DFT results

[GGA-PBEsol] Be3La2AsP3 (P-6m2) (remark: doubtful: it includes the strain energy of another functional's geometry): Be3La2P4–Be3La2As4 mixing energy (P-6m2 endmembers as reference) = -2.934 meV per atom